Calculated properties

[r2SCAN] Na₄SrCSe (P-6m2): formation energy = -0.04 eV per atom
[r2SCAN] Mo2WSi3C6 (P3m1): formation energy = 0.09 eV per atom
[RPA@r²SCAN] LaCuCdAs₂ (P3m1): formation energy = -0.74 eV per atom
[mBEEF] CaScS2 (R-3m): formation energy = -2.14 eV per atom